formula & symmetry & method & result \\
\hline
Sr2MgPt3As4 & P-4m2 & r2SCAN & energy of formation -0.91 eV per atom \\
Ac4 Cl5 Co1 & Immm & r²SCAN+rVV10 & calculated band gap 0.00 eV \\
CsTl2NbO4 & Pmn21 & r²SCAN+rVV10 & mean Bader basin volume (Cs) 37.3 Å³; mean Bader basin volume (Tl) 31.0 Å³; mean Bader basin volume (Nb) 11.9 Å³; mean Bader basin volume (O) 18.6 Å³ \\
(N2H5)2(C6O4Cl2) & P21/c & r²SCAN+rVV10 & mean electron mass 9.80 electron masses \\
Li2CaZrSe4 & P2/m & r²SCAN+SOC & valence split off energy 0.41 eV; valence spin splitting 0.00 meV; valence spin splitting coefficient α 0.00 eV Å; conduction spin splitting 0.00 meV; conduction spin splitting coefficient α 0.00 eV Å \\
Ge1 In1 Pd6 & P4/mmm & r2SCAN & field gradient Vzz (In) 1.20 ×10²¹ V/m²; field gradient's asymmetry (In) 0.00; quadrupole coupling size (In) 22.4 MHz; highest NQR line (In) 3.74 MHz; field gradient Vzz (Ge) -0.59 ×10²¹ V/m²; field gradient's asymmetry (Ge) 0.00 \\
Cu2MnTe2 & F-43m & r2SCAN & mean electron mass 1.60 electron masses \\
Ca2 Ni3 P4 Pd1 & P-4m2 & r2SCAN & electrons per atom (filled shells, Ni 3d) 8.9; band centre from the Fermi level (filled shells, Ni 3d) -2.39 eV; electrons per atom (filled shells, Pd 4d) 9.3; band centre from the Fermi level (filled shells, Pd 4d) -3.95 eV; electrons per atom (filled shells, P 3p) 4.0; band centre from the Fermi level (filled shells, P 3p) -4.21 eV \\
Na2LiTlCl4 & Cmcm & r2SCAN & r2SCAN gap without the coupling 4.72 eV \\
B4 Mg1 Ru3 & Cmcm & r2SCAN & shear modulus 143 GPa; Young's modulus 360 GPa; Poisson ratio 0.26; density 7.47 g/cm³; hydrostatic bulk modulus 255 GPa; universal anisotropy index 0.19 \\
Cu4 Sn12 Sr1 & Im-3 & r2SCAN & permittivity at 633 nm (ε1) -23; permittivity at 633 nm (ε2) 27 \\
Pt5 Si3 Sr2 & Ibam & r2SCAN & interband ε2 (0.5 eV) 78; interband ε2 (0.75 eV) 54; interband ε2 (1 eV) 40; interband ε2 (1.25 eV) 32; interband ε2 (1.5 eV) 24; interband ε2 (2 eV) 14 \\